Simulation summary

Calculations on a Sb substitutional on Ca (Sb$_\text{Ca}$) (site 1 of 2) in Ca$_{2}$ZnTeO$_{6}$ in R3 (1 out of 6) with DFT-r2SCAN (remark: doubtful: it includes the strain energy of another functional's geometry) yield a substitutional energy of 6.56 eV.
With DFT-r2SCAN, we obtain for Ru substituting for Cd in CdSiP2 in I-42d (1 in 8) a substitutional energy of 1.44 eV.